Computed values

At the r2SCAN level, ZnNiSb2 [P-3m1] shows an energy of formation of -0.1 eV/atom. According to HSE06, Nb5Hf [Cmmm, #65] has an energy of formation of 0.1 eV/atom. According to PBEsol, Al2PtIr [Cmme, #67] has an energy of formation of -0.8 eV/atom. According to r2SCAN, Ga5In2P3As4 [R3m, #160] has an energy of formation of -0.4 eV/atom. At the PBEsol level, Sn4AuRu [P4/mmm, #123] shows an energy of formation of -0.2 eV/atom. According to PBEsol, B2Al2PSb2As [C2, #5] has an energy of formation of 0.1 eV/atom. At the rev-vdW-DF2 level, As2Te2Se [P21/m, #11] (remark: doubtful: it includes the strain energy of another functional's geometry) shows an energy of formation of 0.0 eV/atom. According to optPBE-vdW, CuIn5 [P-3m1, #164] has an energy of formation of 0.1 eV/atom. According to HSE06, LaAuTe2 [Pnnm] has an energy of formation of -1.2 eV/atom. At the HSE06 level, Mg2La2Ag3AuGa2 [C2] shows an energy of formation of -0.4 eV/atom. At the r2SCAN level, ZnSnPAs [R3m] shows an energy of formation of -0.2 eV/atom. According to SCAN, AlB2-type HfB2 [P6/mmm] has an energy of formation of -1.0 eV/atom. Experiment gives it a formation enthalpy of -336.6 kJ/mol (hexagonal, 298 K). At the PET-MAD-S 1.6 (machine-learned potential) level, In3B2As5 [Imm2, #44] shows an energy of formation of -0.1 eV/atom. At the r2SCAN level, YPt2Cu3 [Imm2] shows an energy of formation of -0.6 eV/atom. According to RPA@PBEsol, NiIr [Pm-3m, #221] (remark: doubtful: it includes the strain energy of another functional's geometry) has an energy of formation of 0.1 eV/atom. According to LDA, TiZrSe4 [C2/m, #12] (remark: doubtful: it includes the strain energy of another functional's geometry) has an energy of formation of -1.3 eV/atom. According to r2SCAN+SOC, Li2CsCl2I [P21/m, #11] has an energy of formation of -2.0 eV/atom. At the SCAN level, K2BiRuO6 [Fm-3m] (remark: doubtful: it includes the strain energy of another functional's geometry) shows an energy of formation of -1.3 eV/atom. At the PET-OMat-S (machine-learned potential) level, Ba3SrPb2S8 [C2] shows an energy of formation of -1.2 eV/atom. According to PBEsol, GaPtLa2 [Amm2, #38] has an energy of formation of -0.8 eV/atom. At the optB86b-vdW level, Fe2As2O7 [C2/m, #12] (remark: doubtful: it includes the strain energy of another functional's geometry) shows an energy of formation of -1.2 eV/atom. At the PBEsol level, Zr3YN4 [Pm-3m, #221] shows an energy of formation of -1.9 eV/atom. At the r2SCAN+SOC level, PtZn2Cu4 [I4/mmm] shows an energy of formation of -0.2 eV/atom. According to r2SCAN, Al2Pd [Fm-3m, #225] has an energy of formation of -0.6 eV/atom. According to PBEsol, Ti3Ge4Si2 [C222, #21] has an energy of formation of -0.5 eV/atom. At the r2SCAN level, Ti2TaC [P63/mmc, #194] shows an energy of formation of -0.5 eV/atom. At the revTPSS level, ZrBa6S8 [Fm-3m, #225] (remark: doubtful: it includes the strain energy of another functional's geometry) shows an energy of formation of -2.1 eV/atom. At the PET-OMat-S+D3(BJ) (machine-learned potential) level, Al2BAs2Sb [Imm2] shows an energy of formation of -0.1 eV/atom. According to r2SCAN, PdKCsH2 [R3m, #160] has an energy of formation of -0.3 eV/atom. At the PBEsol level, Pt3S8 [R-3, #148] shows an energy of formation of -0.2 eV/atom. According to LDA, MoTi2Si6 [C222, #21] (remark: doubtful: it includes the strain energy of another functional's geometry) has an energy of formation of -0.7 eV/atom. According to LDA, AgMg2GaS4 [I-42m] has an energy of formation of -1.1 eV/atom.